Relaxed structures from a DFT study of these cases:
- the reaction Ti* + F* + HNMe2(g) → Ti(NMe2)* + HF(g) at a top Ti atom (originally bonded to 4 O and 2 F) on fluorinated anatase TiO2(101), with 10.3 F per nm²
- the reaction Ti(NMe2)* + 3 F* → Ti vacancy + TiF3(NMe2)(g) at a top Ti atom (originally bonded to 4 O and 2 F) on fluorinated anatase TiO2(101), with 10.3 F per nm²
- the reaction Ti* + 4 F* → Ti vacancy + TiF4(g) at a top Ti atom (originally bonded to 4 O and 2 F) on fluorinated anatase TiO2(101), with 10.3 F per nm²
- the reaction Ti* + 4 F* + HNMe2(g) → Ti vacancy + TiF3(NMe2)(g) + HF(g) at a top Ti atom (originally bonded to 4 O and 2 F) on fluorinated anatase TiO2(101), with 10.3 F per nm²
- the reaction Ti* + F* + Ga(NMe2)3(g) → Ti(NMe2)* + GaF(NMe2)2(g) at a top Ti atom (originally bonded to 4 O and 2 F) on fluorinated anatase TiO2(101), with 10.3 F per nm²
- the reaction Ti* + 4 F* + Ga(NMe2)3(g) → Ti vacancy + TiF3(NMe2)(g) + GaF(NMe2)2(g) at a top Ti atom (originally bonded to 4 O and 2 F) on fluorinated anatase TiO2(101), with 10.3 F per nm²
- a top Ti atom (originally bonded to 4 O and 2 F) carrying 1 NMe2 (the surface has 1 F fewer) on fluorinated anatase TiO2(101), with 10.3 F per nm²

They can include metastable forms and reference structures, such as a clean host or a free molecule. Learned potentials proposed many of the starting structures, and made any amorphous part.

A slab (C2F23H6NO84Ti48), relaxed in r2SCAN+rVV10 with the first 42 atoms held:
164
Lattice="11.3252 0 0 0 10.2475 0 0 0 35" pbc="T T F"
F 3.767 3.546 6.002
F 7.538 3.544 6.002
F 11.314 3.545 6
F 1.879 8.669 6.002
F 5.65 8.667 6.001
F 9.429 8.669 6.001
F 3.764 1.224 7.089
F 7.542 1.224 7.09
F 11.317 1.224 7.089
F 1.877 6.347 7.089
F 5.652 6.347 7.089
F 9.429 6.348 7.089
Ti 3.766 3.128 7.697
Ti 7.542 3.128 7.697
Ti 11.317 3.127 7.695
Ti 1.878 8.25 7.697
Ti 5.652 8.25 7.696
Ti 9.428 8.251 7.696
O 1.878 3.411 7.979
O 5.653 3.412 7.981
O 9.428 3.411 7.98
O 3.765 8.535 7.982
O 7.541 8.535 7.98
O 11.316 8.536 7.98
O 3.765 4.921 8.495
O 7.541 4.921 8.493
O 11.316 4.92 8.493
O 1.878 10.044 8.495
O 5.653 10.044 8.493
O 9.428 10.045 8.494
Ti 3.766 0.142 8.724
Ti 7.541 0.141 8.724
Ti 11.317 0.142 8.724
Ti 1.879 5.265 8.725
Ti 5.654 5.265 8.725
Ti 9.43 5.266 8.725
O 3.767 1.957 9.402
O 7.542 1.957 9.403
O 11.316 1.958 9.403
O 1.879 7.081 9.402
O 5.655 7.081 9.403
O 9.43 7.081 9.403
O 1.878 4.926 10.568
O 5.654 4.925 10.569
O 9.428 4.925 10.567
O 3.766 10.05 10.567
O 11.316 10.05 10.568
O 7.54 10.05 10.566
Ti 3.768 1.679 11.264
Ti 7.54 1.679 11.262
Ti 11.316 1.679 11.264
Ti 1.879 6.801 11.265
Ti 5.654 6.8 11.265
Ti 9.428 6.802 11.265
O 1.879 2.027 11.464
O 5.653 2.029 11.464
O 9.429 2.028 11.463
O 3.766 7.15 11.464
O 7.541 7.15 11.465
O 11.317 7.15 11.465
O 3.766 3.505 12.031
O 7.541 3.505 12.036
O 11.316 3.504 12.031
O 1.879 8.628 12.03
O 5.653 8.628 12.029
O 9.43 8.628 12.029
Ti 1.879 3.854 12.222
Ti 5.654 3.857 12.227
Ti 9.429 3.856 12.223
Ti 3.767 8.98 12.22
Ti 7.541 8.978 12.224
Ti 11.316 8.979 12.22
O 3.768 0.591 12.906
O 7.542 0.595 12.901
O 11.316 0.59 12.906
O 1.879 5.714 12.907
O 5.653 5.715 12.908
O 9.43 5.714 12.905
O 1.879 3.557 14.095
O 5.649 3.562 14.103
O 9.432 3.561 14.099
O 3.765 8.683 14.096
O 7.539 8.69 14.091
O 11.317 8.682 14.096
Ti 3.77 0.295 14.774
Ti 7.538 0.296 14.766
Ti 11.317 0.292 14.773
Ti 1.879 5.414 14.775
Ti 5.657 5.415 14.779
Ti 9.425 5.419 14.773
O 1.88 0.648 14.967
O 9.43 0.65 14.971
O 5.653 0.652 14.971
O 3.767 5.769 14.975
O 7.541 5.773 14.966
O 11.316 5.767 14.973
O 7.541 2.124 15.543
O 11.316 2.12 15.546
O 1.877 7.241 15.55
O 5.652 7.247 15.544
O 9.43 7.248 15.534
O 3.768 2.12 15.551
Ti 1.88 2.462 15.748
Ti 9.428 2.464 15.747
Ti 3.767 7.588 15.743
Ti 11.314 7.585 15.744
Ti 5.656 2.47 15.763
Ti 7.541 7.587 15.762
O 1.881 4.347 16.424
O 5.676 4.358 16.44
O 9.414 4.36 16.435
O -0.001 9.471 16.43
O 3.763 9.476 16.428
O 7.54 9.489 16.418
O 1.876 2.193 17.612
O 5.658 2.202 17.621
O 9.426 2.197 17.612
O 3.77 7.322 17.611
O 7.55 7.34 17.606
O 11.292 7.313 17.615
Ti 7.538 9.152 18.239
Ti 1.877 4.045 18.257
Ti 9.408 4.041 18.26
Ti 5.682 4.063 18.28
Ti 3.769 9.167 18.26
Ti 11.317 9.162 18.26
O 3.77 4.381 18.495
O 11.317 4.39 18.491
O 1.881 9.495 18.51
O 5.656 9.515 18.49
O 9.427 9.5 18.498
O 7.553 4.347 18.562
O 11.318 0.746 19.032
O 3.765 0.754 19.036
O 7.543 0.765 19.037
O 1.878 5.885 19.002
O 9.432 5.849 19.13
O 5.652 5.876 19.074
Ti 1.88 1.043 19.314
Ti 5.661 1.048 19.309
Ti 9.425 1.03 19.311
Ti 0.014 6.164 19.313
Ti 3.784 6.16 19.297
Ti 7.58 6.167 19.475
F 9.486 2.928 19.91
F 1.876 2.953 19.905
F 5.639 2.952 19.923
F 3.802 8.074 19.908
F 7.52 8.107 19.922
F 11.315 8.072 19.91
F 1.876 0.64 21.019
F 5.661 0.626 21.015
F 9.421 0.616 21.017
F 0.057 5.755 21.025
F 3.697 5.753 21.008
N 7.517 5.768 21.282
H 9.219 4.542 21.464
H 5.892 7.105 21.514
C 8.401 4.924 22.063
C 6.517 6.436 22.102
H 7.838 4.078 22.473
H 5.87 5.695 22.581
H 8.819 5.498 22.897
H 7.015 7.029 22.877

A slab (C2F23H6NO84Ti48), relaxed in r2SCAN+rVV10 with the first 42 atoms held:
164
Lattice="11.3252 0 0 0 10.2475 0 0 0 35" pbc="T T F"
F 3.767 3.546 6.002
F 7.538 3.544 6.002
F 11.314 3.545 6
F 1.879 8.669 6.002
F 5.65 8.667 6.001
F 9.429 8.669 6.001
F 3.764 1.224 7.089
F 7.542 1.224 7.09
F 11.317 1.224 7.089
F 1.877 6.347 7.089
F 5.652 6.347 7.089
F 9.429 6.348 7.089
Ti 3.766 3.128 7.697
Ti 7.542 3.128 7.697
Ti 11.317 3.127 7.695
Ti 1.878 8.25 7.697
Ti 5.652 8.25 7.696
Ti 9.428 8.251 7.696
O 1.878 3.411 7.979
O 5.653 3.412 7.981
O 9.428 3.411 7.98
O 3.765 8.535 7.982
O 7.541 8.535 7.98
O 11.316 8.536 7.98
O 3.765 4.921 8.495
O 7.541 4.921 8.493
O 11.316 4.92 8.493
O 1.878 10.044 8.495
O 5.653 10.044 8.493
O 9.428 10.045 8.494
Ti 3.766 0.142 8.724
Ti 7.541 0.141 8.724
Ti 11.317 0.142 8.724
Ti 1.879 5.265 8.725
Ti 5.654 5.265 8.725
Ti 9.43 5.266 8.725
O 3.767 1.957 9.402
O 7.542 1.957 9.403
O 11.316 1.958 9.403
O 1.879 7.081 9.402
O 5.655 7.081 9.403
O 9.43 7.081 9.403
O 1.878 4.926 10.568
O 5.654 4.925 10.568
O 9.428 4.925 10.568
O 3.766 10.05 10.568
O 11.316 10.05 10.568
O 7.541 10.05 10.566
Ti 3.766 1.679 11.264
Ti 7.542 1.679 11.262
Ti 11.315 1.68 11.264
Ti 1.878 6.802 11.265
Ti 5.654 6.803 11.264
Ti 9.429 6.801 11.265
O 1.879 2.027 11.464
O 5.654 2.029 11.463
O 9.429 2.029 11.464
O 7.542 7.15 11.465
O 3.766 7.15 11.464
O 11.317 7.15 11.465
O 3.766 3.504 12.031
O 7.541 3.505 12.036
O 11.316 3.504 12.031
O 1.879 8.628 12.03
O 5.653 8.628 12.029
O 9.43 8.628 12.028
Ti 1.878 3.854 12.222
Ti 5.654 3.856 12.222
Ti 9.429 3.857 12.228
Ti 3.766 8.979 12.221
Ti 7.542 8.978 12.225
Ti 11.316 8.98 12.22
O 3.767 0.59 12.906
O 7.541 0.595 12.901
O 11.314 0.591 12.906
O 1.879 5.714 12.907
O 5.653 5.714 12.905
O 9.43 5.715 12.908
O 1.878 3.557 14.094
O 5.65 3.561 14.099
O 9.434 3.562 14.102
O 3.766 8.682 14.096
O 7.543 8.689 14.091
O 11.317 8.683 14.096
Ti 3.765 0.293 14.774
Ti 7.544 0.296 14.766
Ti 11.313 0.296 14.774
Ti 1.878 5.414 14.774
Ti 5.657 5.419 14.773
Ti 9.425 5.416 14.779
O 1.878 0.648 14.967
O 5.653 0.65 14.971
O 9.429 0.652 14.971
O 3.767 5.767 14.974
O 7.541 5.774 14.966
O 11.316 5.769 14.974
O 3.766 2.12 15.547
O 7.541 2.124 15.543
O 1.88 7.241 15.549
O 5.652 7.248 15.536
O 9.431 7.246 15.545
O 11.314 2.121 15.551
Ti 1.878 2.462 15.748
Ti 5.655 2.464 15.747
Ti 3.769 7.585 15.745
Ti 11.315 7.589 15.742
Ti 9.427 2.47 15.763
Ti 7.541 7.588 15.763
O 1.876 4.347 16.424
O 5.67 4.36 16.435
O 9.405 4.358 16.44
O 3.757 9.472 16.429
O 7.542 9.488 16.417
O 11.319 9.476 16.427
O 1.881 2.193 17.612
O 5.657 2.198 17.612
O 9.425 2.202 17.621
O 3.789 7.314 17.615
O 7.535 7.34 17.606
O 11.315 7.322 17.611
Ti 7.544 9.155 18.239
Ti 1.88 4.045 18.257
Ti 5.674 4.042 18.26
Ti 9.402 4.064 18.28
Ti 3.765 9.162 18.259
Ti 11.314 9.167 18.259
O 3.765 4.39 18.491
O 11.313 4.382 18.495
O 1.875 9.495 18.511
O 5.654 9.501 18.495
O 9.428 9.515 18.49
O 7.529 4.347 18.566
O 3.763 0.746 19.032
O 7.539 0.765 19.036
O 11.317 0.755 19.037
O 1.879 5.884 19.007
O 5.65 5.85 19.127
O 9.432 5.878 19.068
Ti 1.877 1.043 19.315
Ti 5.657 1.031 19.31
Ti 9.422 1.048 19.31
Ti 3.744 6.164 19.316
Ti 11.298 6.161 19.298
Ti 7.502 6.169 19.47
F 5.592 2.927 19.911
F 1.881 2.953 19.905
F 9.445 2.952 19.923
F 3.768 8.072 19.911
F 7.557 8.111 19.919
F 11.28 8.074 19.909
F 1.882 0.639 21.02
F 5.663 0.615 21.015
F 9.42 0.625 21.015
F 0.052 5.753 21.009
F 3.708 5.754 21.027
N 7.576 5.783 21.28
H 5.902 4.517 21.456
H 9.188 7.135 21.509
C 6.696 4.937 22.063
C 8.559 6.473 22.102
H 7.271 4.116 22.507
H 9.204 5.746 22.603
H 6.244 5.52 22.872
H 8.046 7.076 22.858

A molecule (C2F3H6NTi), relaxed in r2SCAN+rVV10:
13
C2F3H6NTi
Ti 0.43 -1.034 1.324
F 1.468 -2.317 0.667
F -1.032 -1.617 2.122
F 1.441 -0.041 2.397
N -0.114 0.036 -0.088
C -1.442 0.498 -0.427
C 0.943 0.551 -0.938
H -1.703 0.206 -1.452
H -1.503 1.591 -0.361
H -2.178 0.068 0.251
H 0.791 0.244 -1.979
H 1.917 0.169 -0.619
H 0.981 1.645 -0.896
